First-principles data

[HSE06 on r2SCAN geometries] amorphous In-Ga-Zn-O (In:Ga:Zn = 3:2:1), Zn atom (bonded to 4 O; 2.68 Å from the defect) at interstitial H (charge +1; as a hydroxyl; nearest metals Ga at 2.4 Å, Zn at 2.7 Å, In at 2.7 Å, Ga at 2.8 Å and In at 3.2 Å) (remark: such values missed their lab check; a learned potential made the glass): ⁶⁷Zn C_Q = 22.4 MHz
[LAK on r2SCAN geometries] amorphous Ga-Zn oxide (Ga:Zn = 1:2), Zn atom (with a share of the trapped electrons; neighbours O at 1.90, 1.99 and 2.29 Å; nearest metal Zn at 2.40 Å; 1.69 Å from the defect) at an O vacancy (charge 0; the missing O was bonded to 1 Ga and 3 Zn; nearest metals Zn at 1.7 Å, Zn at 1.8 Å, Zn at 1.9 Å, Ga at 3.0 Å and Zn at 3.2 Å) (remark: such values missed their lab check; a learned potential made the glass; includes a lasting rearrangement of the glass): ⁶⁷Zn C_Q = 30.8 MHz, EFG tensor asymmetry = 0.53